Calculated properties

| compound | symmetry | case | functional | density of states within about 0.2 eV of the Fermi level [states/eV per atom] |
|---|---|---|---|---|
| Y2Ni2Cu3 | C2/m | (100) surface, 4.4 Å film | DFT (r2SCAN) | 0.430 |
| (11-20)-oriented rhombohedral Y2PtTe surface | R3m, No. 160 | 10.3 Å thin film | DFT (PBEsol) | 0.402 |